Simulation summary

compound, system, method, remark, quadrupole coupling C_Q of ¹⁷O [MHz]
In2O3 with an amorphous structure, "O atom (bonded to 4 In at 2.09 to 2.22 Å), defect-free, quenched sample 4", HSE06 on r²SCAN geometries, such values missed their lab check; a learned potential made the glass, 2.96